First-principles data

At the r2SCAN+rVV10 level, Ni substituting for Zn in Cu2ZnSiS4 [Pmn21] (1 in 4) shows a total magnetic moment per cell of 2 μB and a max. atomic spin moment ms of 1.276 μB.
At the DFT (PBEsol) level, a substitutional Zn dopant (ZnMn) (site 3 of 4) in Mn (manganese) [#217] (sublattice concentration 1/29) (remark: doubtful: the cells may be in different spin or electronic states, so their differences needn't come from the stated change) shows a total magnetic moment per cell of 4.099 μB and a max. atomic spin moment ms of 2.216 μB.
At the DFT (PBEsol) level, a neutral Al vacancy (VAl) in Al1 Au1 S2 [#84] (32-site supercell) shows a total magnetic moment per cell of 3 μB and a max. atomic spin moment ms of 0.315 μB.
At the DFT (PBEsol) level, a neutral Ni vacancy in NiHgF6 [R-3] (32-atom cell) shows a total magnetic moment per cell of 2.011 μB and a max. atomic spin moment ms of 0.152 μB.
According to DFT-LDA, a Pb-for-Sc substitution (PbSc) (site 2 of 2) in Al1 In1 N4 Sc2 [#99] (sublattice concentration 1/8) (remark: doubtful) has a total magnetic moment per cell of 0.001 μB and a max. atomic spin moment ms of 0.000 μB.
At the mBJ level, a neutral F interstitial in Sr2GeO4 [P21/m] (28-atom cell) shows a total magnetic moment per cell of 1 μB and a max. atomic spin moment ms of 0.600 μB.
According to PBEsol+SOC, a Mn-for-Al substitution (MnAl) in double perovskite strontium aluminum tantalate [#225] (sublattice concentration 1/4) (remark: doubtful) has a total magnetic moment per cell of 3.987 μB and a max. atomic spin moment ms of 3.513 μB.
According to r2SCAN+rVV10, W substituting for Ge in HfGeO4 [I41/a] (1 in 4) has a total magnetic moment per cell of 2 μB and a max. atomic spin moment ms of 0.969 μB.